Calculated properties

r2SCAN+rVV10 gives a C atom (in C16H40N4Ta; bonded to N and 3 C) of reacted Ta(NtBu)(NEt2)3 (turned into C16H40N4Ta (with H from the slab, on O)) on hydroxylated m-HfO2(-111) with terminal and bridging OH coverages of 2.3 and 2.3 nm⁻² (at a coverage of 0.57/nm²) (remark: other products may be lower) a bond distance R(C–N) of 1.44 Å, a d(C–C) of 1.54 Å and a vertical distance above the highest heavy atom of the adsorbate-free surface of 5.4 Å.